Simulation summary

According to HSE06 on r²SCAN geometries, a Ga atom (bonded to 4 O; 3.82 Å from the defect) at an O vacancy holding two H (charge 0; as two H on metals; the missing O was bonded to 2 Ga and 1 Zn; nearest metals Zn at 1.8 Å, Ga at 2.0 Å, Ga at 2.2 Å, In at 3.6 Å and Zn at 3.7 Å) in amorphous InGaZnO₄ quenched at 270 K/ps (remark: such values missed their lab check; a learned potential made the glass; includes a lasting rearrangement of the glass) has a quadrupole coupling C_Q of ⁷¹Ga of -4.4 MHz.